Crystal & Case & Method & Remark & Core-level In 3d binding-energy shift (relative to its element's mean in the defect-free film) [eV] \\
\hline
amorphous InGaZnO4 of low density (5.24 g/cm³) & In atom (with a share of the trapped electrons; neighbours O at 2.10, 2.13 and 2.25 Å; nearest metal In at 3.03 Å; 3.24 Å from the defect) at an O vacancy holding one H (charge -1; as H on metal; the missing O was bonded to 2 Ga and 2 Zn; nearest metals Ga at 1.8 Å, Zn at 2.5 Å, Ga at 2.9 Å, In at 3.3 Å and Zn at 3.5 Å) & HSE06 ΔSCF on r²SCAN geometries & not checked against measurements; a learned potential made the glass; it may ionize in a larger cell; metals trap two of the electrons, and in HSE06 such forms are almost never as stable as charge +1; includes a lasting rearrangement of the glass; without the cell's charged background, about 0.2 eV higher per unit of positive charge & -1.14 \\